Calculated properties

At the DFT (r2SCAN) level, a neutral Ge-on-Si antisite (site 1 of 2) in GeSi5N8 [I-4] (56 atoms per supercell) shows an average outward displacement of the defect's nearest neighbors of 0.087 Å and a largest atomic shift in the host crystal of 0.090 Å.

At the DFT (LDA) level, a neutral W vacancy (site 1 of 2) in WMo3N2 [Pmm2] (24 atoms per supercell) shows an average DOS within approximately ±0.4 eV of the Fermi level of 0.531 states/eV per atom.

At the DFT (PBE) level, the (0001) surface of corundum-type Ti2O3 [R-3c] (4.6 Å film) shows a calculated band gap of 0.00 eV. In the lab, bulk Ti2O3 (α, R-3c) shows a band gap of 0.1 eV (approximate value).

At the DFT (PBEsol) level, a neutral Te-on-Cr antisite in a sheet of GeCrTe3 (30 atoms per supercell) shows a cell spin magnetic moment of 14 μ_B and a largest local magnetic moment (spin contribution) of 2.864 μ_B.